Compound  Method  Remark  Result  observed
AgMg(110)/rock salt-type SrO(110)  r2SCAN+rVV10 with HSE06 band edges  -  Schottky barrier to the conduction band 1.30 eV  -
cubic AlP(110) covered by orthorhombic NiB(111)  r2SCAN+rVV10 with HSE06 band edges  this method failed a lab check: a barrier's change between two metals on one substrate  Schottky barrier to the conduction band 0.570 eV; Schottky barrier to the valence band 1.69 eV  -
cubic GaN(100) covered by cubic Pt(100), lattice match 2  r2SCAN+rVV10 with HSE06 band edges  this method failed a lab check: a barrier's change between two metals on one substrate  Schottky barrier to the conduction band 1.07 eV; Schottky barrier to the valence band 1.94 eV  Pt on GaN: Schottky barrier for electrons = 1.08 eV (film, n-type, I-V), Schottky barrier for holes = 0.49 eV (p-GaN, conventionally cleaned, Au-capped Pt, effective barrier, ideality factor about 2, forward I-V)
P63mc MoN(10-10) on F-43m GaP(110)  r2SCAN+rVV10 with HSE06 band edges  this method failed a lab check: a barrier's change between two metals on one substrate  Schottky barrier to the conduction band 0.883 eV; Schottky barrier to the valence band 1.33 eV  -
Fe(110) on BaWO4(001) (scheelite structure)  r2SCAN+rVV10 with HSE06 band edges  -  Schottky barrier to the conduction band 1.74 eV  -
Dy/CdTe(110)  r2SCAN with HSE06 band edges  this method failed a lab check: a barrier's change between two contacts on one III–V crystal; this method failed a lab check: a barrier's change between two nitrides or other such compounds on Si or Ge; 4f levels left out  Schottky barrier to the conduction band -0.123 eV; Schottky barrier to the valence band 1.37 eV  -
P-6m2 NbN(10-12) on Fm-3m CsF(100)  r2SCAN+rVV10 with HSE06 band edges  this method failed a lab check: a barrier's change between two metals on one substrate  Schottky barrier to the conduction band 1.85 eV; Schottky barrier to the valence band 5.50 eV  -
hexagonal WS2(0001) covered by cubic NbN(100)  r2SCAN+rVV10 with HSE06 band edges  this method failed a lab check: a barrier's change between two metals on one substrate  Schottky barrier to the conduction band 0.339 eV; Schottky barrier to the valence band 1.16 eV  -